lanthanum rhodium gallium germanide La2RhGa4Ge2 (space group I4/mmm, tetragonal); HSE (remark: doubtful: it includes the strain energy of another functional's geometry); formation energy: -0.79 eV/atom
iron titanium silicide FeTi2Si2 (space group P4/mbm, tetragonal); LDA (remark: doubtful: it includes the strain energy of another functional's geometry); formation energy: -0.78 eV/atom
InSc2AlO5 (space group P3m1); r²SCAN (remark: doubtful: it includes the strain energy of another functional's geometry); formation energy: -2.95 eV/atom
Ag2AlBO4 (space group I-4); RPA@r²SCAN; formation energy: -1.89 eV/atom
Ag2CuSbTe4 (space group I-42m, tetragonal); MACE-MPA-0 (machine-learned potential); formation energy: -0.06 eV/atom
tin platinum selenide Sn2PtSe6 (space group C2/m, monoclinic); r²SCAN+rVV10; formation energy: -0.46 eV/atom
Li2HgSiSSe3 (space group Cm, monoclinic); r²SCAN+D3(BJ) (remark: doubtful: it includes the strain energy of another functional's geometry); formation energy: -0.89 eV/atom
Sc3BiTe5Se (space group P21/m); LDA (remark: doubtful: it includes the strain energy of another functional's geometry); formation energy: -0.98 eV/atom
calcium potassium iodide CaK2I4 (space group C2/m, monoclinic); GGA-PBEsol; formation energy: -1.70 eV/atom
Rh-Ni compound RhNi7 (space group Fm-3m, cubic); PET-OMat-S (machine-learned potential); formation energy: 0.02 eV/atom
rhombohedral perovskite LaGaO3; GGA-PBEsol; formation energy: -2.81 eV/atom
C4H12Cl6O4Ta2 (space group P-1, triclinic); r²SCAN+D3(BJ)-ATM; formation energy: -0.98 eV/atom
C7H6N4Se (space group P-1, triclinic); LDA (remark: doubtful: it includes the strain energy of another functional's geometry); formation energy: 0.06 eV/atom
Eu-In compound EuIn2 (space group Imma, orthorhombic); GGA-PBEsol; formation energy: -0.53 eV/atom
Pd7Ge2Si2 (space group P3m1, trigonal); vdW-DF-cx (remark: doubtful: it includes the strain energy of another functional's geometry); formation energy: -0.37 eV/atom
V4GaC2As (space group P-6m2, hexagonal); r²SCAN-L; formation energy: -0.57 eV/atom
strontium hafnium molybdenum oxide Sr2HfMoO6 (space group Fm-3m, cubic); AM05 (remark: doubtful: it includes the strain energy of another functional's geometry); formation energy: -2.79 eV/atom
Rb3ScF6 (space group Fm-3m); r²SCAN; formation energy: -3.53 eV/atom
ordered Ga0.6Al0.4P0.4Sb0.6 (space group I-4m2, tetragonal); HSE (remark: doubtful: it includes the strain energy of another functional's geometry); formation energy: -0.33 eV/atom
CuAl2PSe2 (space group I-4m2, tetragonal); SevenNet-0 (machine-learned potential); formation energy: -0.64 eV/atom
ordered NiSe1.5S0.5 (space group C2/m, monoclinic), 29% unlike-species pairs, C2/m ordering; r²SCAN+D3(BJ); formation energy: -0.35 eV/atom
TlSbSeTe (space group R3m); GGA-PBEsol; formation energy: -0.27 eV/atom
indium hafnium tin oxide In4Hf2SnO12 (space group P1, triclinic); GGA-PBEsol; formation energy: -2.28 eV/atom
TaW2Se4Te2 (space group P3m1, trigonal); HSE (remark: doubtful: it includes the strain energy of another functional's geometry); formation energy: -0.49 eV/atom